Simulation summary

crystal  symmetry  system  functional  remark  result
CaLaCo4P4  P4/mmm  (101) surface, 10.6 Å film  PBEsol  -  net spin moment 0.00 μ_B/atom
Na3Ba3As2Bi  -  thin film exposing the (10-10) face, thickness: approx. 7 Å, indexing: ordered cell  optB88-vdW  -  E_vac − E_VBM 2.39 eV
CdZnSe2  Pmn21  (100) surface, 4.1 Å film  rev-vdW-DF2  -  conduction band minimum below the vacuum level 3.86 eV
indium aluminum nitride (InAl4N5)  I-4, tetragonal  (100)-oriented surface, 14.2 Å thick  r²SCAN+SOC  -  surface energy 3.64 J/m2
calcium iridium nickel phosphide (CaIrNiP2)  I-4m2, tetragonal  (100)-oriented surface, 9.9 Å thick  HSE06  -  electron work function 3.99 eV
potassium sodium ruthenium oxide (KNaRu2O6)  C2/c, monoclinic  (001)-oriented surface, 13.7 Å thick  r2SCAN  not the ground state; doubtful  surface energy 0.41 J/m2
Hg2Al3GaSe4  Cm  -  PET-MAD-S 1.6 (machine-learned potential)  -  S-wave velocity of the polycrystalline material 1.408 km/s; Debye temperature from elastic constants 153.9 K
NbCu2 intermetallic  P6/mmm, hexagonal  -  rMS-RPBEl  doubtful  average DOS within approximately ±0.4 eV of the Fermi level 0.311 states/eV per atom
zirconium platinum silicide (Zr2PtSi2)  P4/mbm, tetragonal  (100)-oriented surface, 12.7 Å thick  HSE06  -  calculated band-gap energy 0.00 eV
Nb6CP2  C2/m  -  PBEsol  -  softest optical mode frequency at q = 0 (negative if unstable) 131.2 cm⁻¹
NiAl5 intermetallic  P4/mmm, tetragonal  (110)-oriented surface, 5.9 Å thick  HLE17  -  electron work function 5.15 eV
BaCaAu10 intermetallic  Pmmm, orthorhombic  neutral Ca antisite on the Au site (CaAu) (site 4 of 5), 24-site supercell  r2SCAN  -  average DOS within approximately ±0.4 eV of the Fermi level 0.389 states/eV per atom
MnGa12 intermetallic  Im-3, cubic  (001)-oriented surface, 3.7 Å thick  HSE06  -  net spin moment 0.33 μ_B/atom
In2Ga2PAs3  Fmm2  neutral As-on-P antisite, 32-atom cell  r2SCAN  -  mean radial displacement of the defect's first coordination shell (positive outward) 0.061 Å; maximum displacement of a host atom from its unrelaxed position 0.069 Å
PtSSe  R-3m, rhombohedral  nanosheet, 1 ML  HSE06+D3  -  calculated minimum direct energy gap 2.490 eV
MgCa5Te4S2  C2/m, monoclinic  -  PBEsol  doubtful  electron effective mass m* 0.39 m_0